First-principles data

Crystal, Symmetry, Theory, Enthalpy of formation [eV atom⁻¹]
Pd3Sn, #194, SevenNet-0 (machine-learned potential), -0.5